First-principles data

- ZnGa2SeS3 (space group Cm): SevenNet-0 (machine-learned potential) formation enthalpy -0.70 eV atom⁻¹
- CsKScBiTe4 (space group P2/m): DFT (PBEsol) formation enthalpy -0.92 eV atom⁻¹
- AlAsO4 (space group F-43m): SCAN formation enthalpy -2.17 eV atom⁻¹; vs experimental value: AlAsO4 (P3121): formation enthalpy = -1431.1 kJ/mol (298.15 K)
- Fr2KSbH2F4 (space group I4/mmm): r2SCAN+D4 formation enthalpy -1.83 eV atom⁻¹
- calcium platinum gallium nitride (Ca2PtGaN) (space group P4/mmm): DFT (PBEsol) formation enthalpy -0.58 eV atom⁻¹
- strontium aluminum oxide (SrAl2O4) (space group Ama2): MS1 formation enthalpy -3.21 eV atom⁻¹; vs experimental value: SrAl2O4 (α, P21): formation enthalpy = -2338.9 kJ/mol (298 K)
- magnesium yttrium platinum germanide (MgYPtGe2) (space group I-4m2): PET-OMat-S (machine-learned potential) formation enthalpy -0.75 eV atom⁻¹
- K2MnCl4Br2 (space group I4/mmm): PET-OMat-S (machine-learned potential) formation enthalpy -1.50 eV atom⁻¹